Calculations on the reaction O-H* + Ga(NMe2)3 → O-Ga(NMe2)2* + HNMe2 (first ligand exchange) on hydroxylated rutile SnO2(110), with 4.7 terminal OH and 4.7 bridging OH per nm² (1.29 nm² cell) with rev-vdW-DF2//r2SCAN+rVV10 (remark: r2SCAN+rVV10 missed its lab check on barriers; no saddle was found; sensitive to the slab's thickness; the barrier from the intact adsorbed state is unknown; the path ends above the lowest product, and the step's own rise may be far lower) yield a ΔE‡_overall, largest rise from any state to a subsequent one, desorption step included of 1.60 eV. With HSE06 on r2SCAN geometries, we obtain for an O atom (neighbours Ga at 1.85 Å (which has 5 O), Zn at 2.06 Å (5 O), In at 2.11 Å (4 O), In at 2.20 Å (6 O); 3.53 Å from the defect) at an O vacancy holding one H (charge 0; as H on metal; the missing O was bonded to 3 In; nearest metals In at 2.0 Å, In at 2.1 Å, In at 2.1 Å, Ga at 3.5 Å and In at 3.8 Å) in amorphous In-Ga-Zn oxide (In:Ga:Zn = 3:1:1) (remark: a learned potential made the glass; it may ionize in a larger cell; this form is never the stable one in HSE06) a s-orbital spin population in the atom's PAW sphere of 0.013 electrons and a l = 1 projected spin population in the atom's PAW augmentation sphere of 0.075 electrons. Calculations on ligand loss from Al(CH3CH(CH2)CH3)2* to give Al(CH3CH(CH2)CH3)* and CH3CH(CH2)CH3* on aluminum/ruthenium-terminated RuAl(110) with harmonic transition-state theory on r2SCAN+rVV10//rev-vdW-DF2 (remark: the same calculation in rev-vdW-DF2 missed its lab check on barriers; the slab's lower magnetic state isn't used) yield a log₁₀ of the forward rate constant kf (s⁻¹) at 200 °C of 10.4, a log₁₀ of the forward rate constant kf (s⁻¹) at 300 °C of 10.7, a log₁₀ of the forward rate constant kf (s⁻¹) at 400 °C of 11.0 and a log10 of the reverse reaction rate per site in s⁻¹ at unit coverages and 300 °C of 6.8. Calculations on a Ga atom (bonded to 4 O; 2.46 Å from the defect) at interstitial H (charge -1; as H on metal; nearest metals In at 1.8 Å, Ga at 2.5 Å, Zn at 2.7 Å, In at 3.0 Å and Ga at 3.1 Å) in amorphous oxide with a metal composition of In:Ga:Zn = 3:2:1 with LAK on r2SCAN geometries (remark: such values missed their lab check; a learned potential made the glass; usually not the lowest form at this charge) yield a C_Q(⁷¹Ga) of 10.6 MHz. Calculations on silicon carbide (P63mc) (wurtzite structure, in tension along [10-10], other stresses relaxed) with DFT (r2SCAN) yield a bond distance r_Si–C (bond with the largest elongation, ε_tensile = 12.5%) of 2.072 Å, a bond distance r_Si–C (bond with the largest elongation, ε_tensile = 15%) of 2.132 Å, a bond distance r_Si–C (bond with the largest elongation, ε_tensile = 17.5%) of 2.210 Å and a bond distance r_Si–C (bond with the largest elongation, ε_tensile = 20%) of 2.302 Å. With DFT (r2SCAN), we obtain for an O atom (bonded to 1 Ga and 3 Zn; 3.96 Å from the defect) at an O vacancy holding one H (charge +1; as H on metal; the missing O was bonded to 1 Ga and 3 Zn; nearest metals Ga at 1.7 Å, Zn at 2.0 Å, Zn at 2.1 Å, Zn at 2.6 Å and Zn at 3.4 Å) in amorphous oxide with a metal composition of In:Ga:Zn = 1:3:6 (remark: not checked against measurements; a learned potential made the glass; without the cell's charged background, about 0.2 eV higher per unit of positive charge; with the core hole its sign may differ) an initial-state O 1s core-level binding energy shift relative to the O average in the defect-free film of 0.13 eV and an initial-state contribution to the O 1s binding energy shift, referenced to the same atom with no defect present of -0.17 eV. With RPBE on r2SCAN geometries, we obtain for the point defect Cr_Ta in TiTaN2 (I41/amd) (an ordered alloy) (remark: not checked against measurements) a defect formation energy of dissolved Cr, chemical potentials fixed by bulk Cr and bulk Ta of 1.13 eV. With TASK on r2SCAN geometries, we obtain for heavily doped BAs (F-43m) with 1.56% substitution of B by Sn ([Sn] = 5.7×10²⁰ cm⁻³) (periodic array of neutral dopants, at the undoped r2SCAN lattice, no spin-orbit coupling) (remark: not checked against measurements) a Fermi level relative to the conduction band minimum of the undoped host at the same electron concentration with a jellium background of 0.205 eV. Calculations on an extra Pd atom in amorphous Ta39Al14N47 (relaxed from the largest voids, mean over sites) with RPBE on r2SCAN geometries (remark: the same calculation in r2SCAN missed its lab check; a learned potential made the glass; other atoms move most in some hops; single hops understate the barrier to diffusion) yield a lowest single-hop migration barrier of 0.97 eV and a dissolution energy at the saddle point of the lowest-barrier hop, relative to bulk Pd of 1.91 eV. Calculations on a Si atom (bonded to 2 O at 1.63 to 1.64 Å and 2 Si at 2.32 to 2.36 Å; 5.8 Å from the defect's centre; 0.5 Å into the Si from the Si/SiO2 interface at the channel's upper face) at interstitial H (charge -1; 2.8 Å into the amorphous SiO2 from the Si/SiO2 interface at the channel's upper face) in a stack of ZrO2/SiO2 on Si(001) with PBEsol ΔSCF on HSE06 geometries (remark: atoms' shifts narrowly missed their lab check; one small model of the interface; atoms move off their sites; the frozen core made Si's shifts 12% too large in test molecules) yield a Si 2p BE shift vs. the same atom without the defect of -0.03 eV, a Si 2p binding-energy shift excluding final-state screening, vs. the same atom with no defect of -0.04 eV and a core-hole screening contribution to the Si 2p shift with respect to the same atom in the absence of the defect of 0.01 eV. Calculations on a single interstitial Mo atom in a-GeS2 (charge 0, mean over cells' lowest sites) with HSE06 on r2SCAN geometries (remark: not checked against measurements; a learned potential made the glass; the guest binds to a flaw of the glass in some cells) yield an E_sol (ref. free Mo atom) of -5.58 eV. Calculations on a short-circuited capacitor of tetragonal P4mm PbZr0.5Ti0.5O3(001) with Ir-terminated IrAl(001) electrodes (17 cation planes thick, ending in PbO, ordered alloy, CsCl-type IrAl strained to fit the film, abrupt single-domain model, at the interface that the polarization points away from) with r2SCAN+rVV10 (remark: not checked against measurements; the electrode is strained by up to 5.7%) yield a distance along the interface normal from the film's last cations to the 1st electrode layer of 2.58 Å, a first-layer buckling of the electrode of 0.17 Å, a Bader charge per unit area of the electrode half nearer the interface of 1.71 e/nm², a ⟨q_Bader⟩ of the film's outermost O atoms of -1.09 e and a largest outward offset of the film's O from its terminal cation layer of 0.59 Å. Calculations on Ca on Al's site in wurtzite AlN (P63mc) (charge 0, spin 1/2, about Cs symmetry, nucleus: Ca with 5 N at 2.18 to 2.91 Å, part of the defect, 2.22 Å from the atom with the most spin) with PBEsol on HSE06 geometries (remark: the isotropic part lacks core polarization) yield a ⁴³Ca Fermi-contact hyperfine constant of 6.82 MHz and an anisotropic ⁴³Ca hyperfine constant b (A∥ = a + 2b) of -8.49 MHz. Calculations on AlSb (F-43m) with Si on 1.56% of the Sb sites (2.7×10²⁰ cm⁻³) (periodic array of neutral dopants, at the undoped r2SCAN+rVV10 lattice, no spin-orbit coupling) with LAK on r2SCAN geometries (remark: not checked against measurements) yield a Fermi level depth below the valence band maximum (undoped host, rigid-band approximation, same hole concentration) of 0.115 eV and a N(EF) of the undoped host with rigid bands at the same hole concentration of 3.6e+21 per eV per cm³. Calculations on the point defect Ta_Hf in ordered Hf0.5Zr0.5O2 (Pc) (net spin 1 μB at charge 0 and 2 μB at charge -1) with hybrid DFT (HSE06) (remark: such barriers missed their lab check, and real ones can be far lower) yield a height of the crossing point above the initial-state minimum in the configuration coordinate diagram, electron capture at q = 0 of 0.01 eV and a non-radiative electron-capture barrier by Marcus theory, starting from charge state 0 of 0.02 eV. With LAK ΔSCF on r2SCAN geometries, we obtain for an In atom (with a share of the trapped electrons; neighbours O at 2.16, 2.19, 2.26, 2.29 and 2.35 Å; nearest metal In at 2.75 Å; 2.08 Å from the defect) at an O vacancy (charge 0; the missing O was bonded to 4 In; nearest metals In at 1.8 Å, In at 2.1 Å, In at 2.3 Å, In at 2.7 Å and Ga at 3.7 Å) in amorphous indium gallium oxide with an atomic In:Ga ratio of 2:1 (remark: not checked against measurements; a learned potential made the glass) a ΔBE(In 3d) relative to the In mean in the defect-free film of -0.41 eV. With rev-vdW-DF2, we obtain for an ordered monolayer of the phosphonic acid C4H11O3P (R-PO(OH)2 → RPO3H* + ½ H2, R = butyl) on clean rhenium (0001) surface (5.08 molecules per nm², 1 per cell) (remark: this kind of calculation missed its lab check) a monolayer thickness (top atom of the uncoated surface to top atom of the molecules, excluding H) of 7.5 Å. With LAK on r2SCAN geometries, we obtain for an H atom (neighbours Ga at 1.64 Å (which has 4 O), In at 2.14 Å (5 O); nearest O at 2.64 and 2.72 Å) at an O vacancy holding one H (charge +1; as H on metal; the missing O was bonded to 3 In and 1 Ga; nearest metals Ga at 1.8 Å, In at 2.2 Å, In at 2.5 Å, In at 2.8 Å and In at 3.6 Å) in amorphous oxide with a metal composition of In:Ga:Zn = 10:1:1 (remark: such values missed their lab check, which had only other elements; a learned potential made the glass; the structure isn't a minimum in HSE06) a ²H C_Q of 0.068 MHz and an asymmetry parameter of the nuclear quadrupole interaction of 0.12. With DFT (r2SCAN), we obtain for the Ca-doped Σ3(110) twist grain boundary in bcc molybdenum (substituting on the most compressed Mo site, one solute atom per 0.84 nm²) (remark: this method missed its lab check) a segregation energy from substitutional solution in bulk molybdenum (negative when the solute is bound) of 0.23 eV. Calculations on a single interstitial In atom in a-Ti47N33O20 (relaxed from the largest voids, mean over sites) with DFT (r2SCAN) (remark: a learned potential made the glass) yield a Bader partial charge of indium at the transition state of the lowest-activation-energy hop of 0.65 e, a volume enclosed by the zero-flux surfaces around In at the lowest-barrier hop's saddle point of 19.3 Å3, a magnetic moment of In at the saddle point of the jump with the lowest migration barrier of 0 Bohr magnetons and a first-neighbor distance of In at the saddle of the hop with the lowest activation energy of 2.17 Å. Calculations on an O atom (bonded to 1 N at 1.28 Å, 1 In at 2.24 Å and 1 Zn at 2.27 Å; bonded to the added N; 2.4 Å into the amorphous InGaZnO4 from the interface) at an O vacancy with added N (charge +5; 1.9 Å into the amorphous InGaZnO4 from the interface) in a stack of amorphous Al2O3 on amorphous InGaZnO4 with hybrid DFT (HSE06) (remark: one small model of the interface; includes a wider rearrangement of the stack; an unsure alignment; atoms move off their sites; the passivant doesn't stay bonded at the defect) yield a ground-state IAO charge of O of -0.43 e. Calculations on the aqueous cleavage of the Si-Si bond of Si(OH)F-Si on an edge of a ten-atom cage cut from silicon and capped with H, as on a (100) face (a cluster model of silicon) by acid hydrolysis with H3O⁺ (3 further explicit waters, etchant at 1 mol/L, associative path) with ωB97M-V/SMD//B3LYP-D4 (remark: this method missed its lab check; probably too high, as the hydronium must stay beside the bond) yield a ΔE‡_elec(gas) contribution to ΔG‡ (25 °C) of 210.6 kJ mol⁻¹, a contribution of implicit solvation to the free energy of activation at 25 °C of -162.3 kJ mol⁻¹, a zero-point energy contribution to the Gibbs free energy of activation at 25 °C of 11.4 kJ mol⁻¹, a thermal enthalpy correction to ΔG‡ (excluding ZPE) at 25 °C of -6.4 kJ mol⁻¹ and an entropy correction (-TΔS) to the Gibbs activation energy at 25 °C of 65.8 kJ mol⁻¹. With rev-vdW-DF2, we obtain for the band of the symmetric C-H stretch of CH3 bonded to Pt (2 modes per cell) at the reacting site after the step Pt(MeCp)Me3 → Pt(MeCp)Me2* + Me* on Ru(0001)-(2×2)-O (hcp hollow, 1/4 ML) (1.0 nm² cell) (remark: such values missed their lab check in r2SCAN+rVV10; the product may have lower forms) a mean harmonic wavenumber weighted by IR intensity of 2927 cm^-1. With optB86b-vdW on r2SCAN geometries, we obtain for the point defect Fe_C in titanium carbide (Fm-3m) (remark: not checked against measurements) a defect formation energy of dissolved Fe, carbon chemical potential from diamond, Fe from its bulk of 4.57 eV. With rev-vdW-DF2, we obtain for an ordered monolayer of C6H6O (R-OH → RO* + ½ H2, R = phenyl) on clean nickel (111) surface (3.21 molecules per nm², 1 per cell) a mean count of surface attachment bonds of 5 per molecule, an average O(molecule)–Ni(surface) bond distance of 2.01 Å and an average C(molecule)–Ni(surface) bond distance of 2.17 Å. With r2SCAN+rVV10 on rescaled rev-vdW-DF2 geometries, we obtain for Rh incorporated at one Si lattice site lying 4.2 Å under the mixed Ru/Si termination of CsCl-type RuSi(110) (remark: the same calculation in rev-vdW-DF2 missed its lab check on pure metals) a substitutional energy of Rh at the Si site (μ_Rh and μ_Si from the pure solids) of 2.32 eV. Calculations on the band of the Si-O stretch of O bonded to Ga and Si (one mode per cell) at the reacting site after the step O-H* + Si2Cl6 → O-Si(SiCl3)Cl2* + HCl (SiCl3 = trichlorosilyl) on amorphous InGaZnO4 surface carrying 6.9 × 10¹⁴ OH/cm² (1.2 nm² cell) with r2SCAN+rVV10 (remark: such values missed their lab check in r2SCAN+rVV10; one small patch, and a learned potential made the glass; the product may have lower forms) yield a ν̃_harm of 1053 cm^-1 and an ω_harm (D in place of H) of 1053 cm^-1. Calculations on gaseous Si(OMe)3(Me-amd)⁺ (doublet, cation of: (N,N'-dimethylacetamidinato)trimethoxysilane) with ωB97X-D3(BJ) yield a vibrational zero-point energy of 7.128 eV. Calculations on one Sr atom on free-standing monolayer 1T-HfS2 with one S vacancy in the upper face (where it lands from below) with r2SCAN+rVV10 (remark: this method missed its lab check) yield an atom height above the monolayer mid-plane of -3.18 Å. Calculations on 2H-WSe2 (P63/mmc) with Hf on 4.17% of the W sites (6.7×10²⁰ cm⁻³) (bulk layered crystal, periodic array of neutral dopants, at the undoped r2SCAN+rVV10 lattice, no spin-orbit coupling) with LAK on r2SCAN+rVV10 geometries (remark: the same calculation in HSE06 missed its lab check; the sampled k-points may miss some valleys) yield an optical effective mass of the undoped host with the same number of holes in a jellium background of 0.842 mₑ and an unscreened ħω_p (undoped host, same hole concentration in jellium) of 1.48 eV. With hybrid DFT (HSE06), we obtain for the point defect Be_Sc in cubic scandia (on the 24d site with 6 O neighbours at a mean 2.12 Å) a shortest Be–O bond length, q = +3 of 1.59 Å, an off-center distance of the Be dopant, charge state +3 of 0.86 Å, a shortest Be–O bond length, q = +1 of 1.64 Å, an off-center distance of the Be dopant, charge state +1 of 0.67 Å, a shortest Be–O bond length, q = -1 of 1.60 Å and an off-center distance of the Be dopant, charge state -1 of 0.82 Å. Calculations on the Ga_Al–Cu_i pair in α-aluminum oxide (R-3c) (charge +2, spin 1/2, about C1 symmetry, nucleus: O with 4 Al at 1.89 to 2.10 Å and 1 Cu at 2.00 Å, 2.0 Å from the atom with the most spin) with DD-PBE0 on HSE06 geometries yield a ¹⁷O isotropic hyperfine coupling constant of -17.7 MHz, a ¹⁷O dipolar hyperfine coupling T (A∥ = a_iso + 2T) of -7.92 MHz, a ¹⁷O quadrupole coupling constant of 1.91 MHz and a site spin magnetisation (Voronoi-cell integration) of 0.036 electrons.